Computed values

Within DD-PBE0 on HSE06 geometries, iron incorporated on the gallium sublattice (Fe_Ga) in GaN (charge -1, spin 2, about Cs symmetry, nucleus: Ga with 4 N at 1.90 to 1.97 Å, 3.18 Å from the atom with the most spin) (remark: the isotropic part lacks core polarization) is found to have an isotropic ⁶⁹Ga hyperfine coupling a of 9.08 MHz and an axial ⁶⁹Ga hyperfine coupling b (A∥ = a + 2b) of 0.73 MHz.
Cr on Ga's site in β-Ga2O3 (C2/m) (charge 0, spin 3/2, on the Ga site with 6 O at a mean 2.00 Å, about Cs symmetry, nucleus: Ga with 4 O at 1.83 to 1.87 Å, 3.35 Å from the atom with the most spin, mean of 2 alike) was studied in PBEsol on HSE06 geometries (remark: the isotropic part lacks core polarization), where its isotropic ⁶⁹Ga hyperfine coupling a equals 17.9 MHz and its axial ⁶⁹Ga hyperfine coupling b (A∥ = a + 2b) equals 0.86 MHz.